Task: estimate the ωB97X-D3(BJ) result for the product complex of the vapor-phase ligand exchange Cu(C5H7O2)2 + BCl$_3$ → Cu(C5H7O2)Cl + BCl$_2$OC(CH$_3$)(CHC(CH$_3$)(O)) (doublet; acac: acetylacetonate).
Answer: d(Cu–O) for the bond broken by the reaction 2.94 Å, Mayer bond order of the Cu–O bond broken in the reaction 0.00, d(B–Cl) for the bond broken by the reaction 3.62 Å, Mayer bond order of the B–Cl bond broken in the reaction 0.04, Cu–Cl distance (bond formed in the reaction) 2.18 Å and MBO of the Cu–Cl bond that forms in the reaction 0.85

Q: What does ωB97X-D3(BJ) give for the gas-phase protolysis Cu(P(CH3)3)(acac) + HCOOH → Cu(P(CH3)3)(HCOO) + Hacac (Hacac: acetylacetone (enol), acac: acetylacetonate)?
A: The d(Cu-O) for the reacting bond of reactant 1 is 1.99 Å, the Mayer bond order of the reacting Cu-O bond in the first reactant is 0.83, the Hirshfeld stockholder charge of the first reactant's copper atom is 0.29 e, the internuclear distance of the reacting H–O bond in the second reactant is 0.97 Å and the Mayer bond order of the second reactant's reacting hydrogen–oxygen bond is 0.95.

Task: estimate the ωB97X-D3(BJ) result for the gas-phase protolysis Cu(acac)2 + H2O2 → Cu(acac)(OOH) + Hacac (Hacac: acetylacetone (enol), acac: acetylacetonate).
Answer: d(Cu-O) for the reacting bond of reactant 1 1.92 Å, Mayer bond order of the reacting Cu-O bond in the first reactant 1.16, Hirshfeld stockholder charge of the first reactant's copper atom 0.65 e, internuclear distance of the reacting H–O bond in the second reactant 0.97 Å and Mayer bond order of the second reactant's reacting hydrogen–oxygen bond 0.98

Task: estimate the ωB97X-D3(BJ) result for gaseous Cu(OH)(iPr-amd)⁺ (triplet, cation of: (N,N'-diisopropylacetamidinato)(hydroxo)copper).
Answer: Cu–O interatomic distance 1.745 Å, shortest central atom–ligand distance d(Cu–N) 1.996 Å, longest Cu(center)–N(ligand) distance 2.001 Å, N–Cu–N valence angle 65 deg, smallest angle between Cu–N and Cu–O bonds at the same Cu atom 145 deg and θ$_{max}$(N–Cu–O) 150 deg

Task: estimate the ωB97X-D3(BJ) result for the transition state of the gas-phase silylation Cu(dmap)2 + SiHCl3 → Cu(SiCl3)(dmap) + Hdmap (doublet path, step 1 of 2; Hdmap: 1-dimethylamino-2-propanol, dmap: 1-dimethylamino-2-propoxide).
Answer: d(Cu–O) for the bond broken by the reaction 1.97 Å, Mayer bond order of the Cu–O bond broken in the reaction 0.97, d(H–Si) for the bond broken by the reaction 1.75 Å, Mayer bond order of the H–Si bond broken in the reaction 0.70, Cu–Si distance (bond formed in the reaction) 3.53 Å and MBO of the Cu–Si bond that forms in the reaction 0.03